First-principles data

Formula, Case, Theory, Remark, Isotropic ¹H hyperfine coupling (mean over 10 sites) [MHz], Isotropic ¹H hyperfine coupling (lowest of 10 sites) [MHz], Isotropic ¹H hyperfine coupling (highest of 10 sites) [MHz], Scatter (1σ) of the isotropic ¹H hyperfine coupling (over 10 sites) [MHz], Isotropic ¹H hyperfine coupling (mean over the 4 sites where it's bonded to 1 In and 1 Zn) [MHz], Isotropic ¹H hyperfine coupling (mean over the 4 sites where it's bonded to 2 Zn) [MHz]
amorphous InGaZnO4, H that isn't a hydroxyl's at an O vacancy holding two H (charge +1; with a neutral H atom or a hole on O), HSE06 on r2SCAN geometries, not checked against measurements; a learned potential made the glass; such forms are almost never the stable ones; some sites aren't minima in HSE06; most sites ionize in HSE06, 525, 5, 949, 352, 557, 567